Compound, System, Theory, Remark, Bulk energy of the parent phase with respect to monoclinic P21/c bulk [meV per cation]
a free-standing (112) film of 8 cation layers cut from tetragonal (P42/nmc) ZrO2, "indexed on a 3.6 × 3.6 × 5.2 Å cell, with 3 HF taken up on each face per 37 Å² cell", one-shot HSE06 on r2SCAN+rVV10 orbitals and geometries, not checked against measurements, 96.6
free-standing (001) slab of tetragonal (P42/nmc) Hf0.5Zr0.5O2 with 8 cation layers, "indexed on a 3.6 × 3.6 × 5.2 Å cell, Hf and Zr in alternate planes, in-plane lattice relaxed, with areas as cut, bare", r2SCAN on r2SCAN+rVV10 geometries, not checked against measurements, 113.7
a free-standing (201) film of 5 cation layers cut from antipolar orthorhombic (Pbca) HfO2, "indexed on a 10.0 × 5.2 × 5.0 Å cell, bare", r2SCAN on r2SCAN+rVV10 geometries, not checked against measurements, 44.1